Computed values

[RPBE//r²SCAN+rVV10] amorphous SiO2 slab with an areal density of 4.1 OH per nm², etch step (*O)3Si(OH) + HF(g) → (*O)2SiF(OH) + *OH (HF breaking the Si-O back bond), site with one Si atom initially bonded to four O atoms (1.60, 1.63, 1.64, 1.64 Å), 1.45 nm² surface cell (remark: r2SCAN+rVV10 missed its lab check on barriers; a higher saddle may lie on the way; one patch of a glass that a learned potential made; one site of one small amorphous model; the surface is metastable, as it has a lower form): reaction barrier with respect to the adsorbed reactant = 1.38 eV, TS energy relative to separated reactants = 1.11 eV, transition-state energy relative to the final state, E_TS − E_FS = 2.16 eV